{"formula": "O vacancy close to the Si(001)/Si4O5N2 interface", "case": "4.7 Å into the amorphous Si4O5N2 from interface 1, total charge 0, reaction: among the atoms of Si-Si + a free H atom, a step that forms Si-H", "xc": "LC-ωPBE", "remark": "one path at one site in one model; a more direct path may be much lower; a doubtful saddle; no saddle lies above both ends; not checked against measurements", "energy of the transition state relative to the neutral site alone and a free H atom [eV]": 0.06}
{"formula": "O vacancy near the interface of amorphous SiO2 on monolayer MoS2", "case": "2.5 Å into the amorphous SiO2 from interface 1, total charge 0, reaction: among the atoms of Si-Si + a free H atom, a step that breaks S-H and Si-Si and forms Si-O and Si-H", "xc": "r2SCAN+rVV10", "remark": "one path at one site in one model; a more direct path may be much lower; may include a change elsewhere in the stack; more than one step, with one saddle converged; not checked against measurements", "energy of the transition state relative to the neutral site alone and a free H atom [eV]": -0.32}